Simulation summary

compound & symmetry & functional & result \\
\hline
Ni3 Te4 & Fd-3m, No. 227 & DFT (r2SCAN) & mean Bader basin volume (Ni) 13.6 Å³; mean Bader basin volume (Te) 27.7 Å³ \\
Ce2 K2 Mg1 Se6 & C2/m, No. 12 & r²SCAN+rVV10 & mean Bader basin volume (K) 22.3 Å³; mean Bader basin volume (Ce) 19.4 Å³; mean Bader basin volume (Mg) 6.5 Å³; mean Bader basin volume (Se) 40.0 Å³ \\
Ag3 La1 Sn2 & C2/m, No. 12 & DFT (r2SCAN) & mean Bader basin volume (La) 23.5 Å³; mean Bader basin volume (Ag) 21.2 Å³; mean Bader basin volume (Sn) 25.9 Å³ \\
PaRuGa2 & P21/m & DFT (r2SCAN) & mean Bader basin volume (Pa) 20.8 Å³; mean Bader basin volume (Ru) 19.3 Å³; mean Bader basin volume (Ga) 16.1 Å³ \\
Co15 Ga2 Pr2 & R-3m, No. 166 & DFT (r2SCAN) & mean Bader basin volume (Pr) 18.1 Å³; mean Bader basin volume (Co) 12.7 Å³; mean Bader basin volume (Ga) 12.9 Å³ \\
ordered Ta0.5Nb0.5Cr2 & F-43m, No. 216 & DFT (r2SCAN) & mean Bader basin volume (Ta) 15.6 Å³; mean Bader basin volume (Nb) 14.5 Å³; mean Bader basin volume (Cr) 13.0 Å³ \\
Cu1 Mg2 & I4/mcm, No. 140 & DFT (r2SCAN) & mean Bader basin volume (Mg) 9.3 Å³; mean Bader basin volume (Cu) 34.7 Å³ \\
Pt2 Sn1 Ti1 & Cmcm, No. 63 & DFT (r2SCAN) & mean Bader basin volume (Pt) 21.3 Å³; mean Bader basin volume (Ti) 9.4 Å³; mean Bader basin volume (Sn) 18.0 Å³ \\
NiIrGe & Pnma & DFT (r2SCAN) & mean Bader basin volume (Ni) 10.5 Å³; mean Bader basin volume (Ir) 17.3 Å³; mean Bader basin volume (Ge) 11.3 Å³ \\
Au1 Zn8 & I4/mmm, No. 139 & DFT (r2SCAN) & mean Bader basin volume (Au) 20.9 Å³; mean Bader basin volume (Zn) 13.7 Å³ \\
C30H22N2O2S4 & P-1, No. 2 & r²SCAN+rVV10 & mean Bader basin volume (C) 9.7 Å³; mean Bader basin volume (H) 6.7 Å³; mean Bader basin volume (O) 19.4 Å³; mean Bader basin volume (N) 10.6 Å³; mean Bader basin volume (S) 25.7 Å³ \\
K2Ca3I8 & C2/m & r²SCAN+rVV10 & mean Bader basin volume (K) 22.9 Å³; mean Bader basin volume (Ca) 14.6 Å³; mean Bader basin volume (I) 55.8 Å³ \\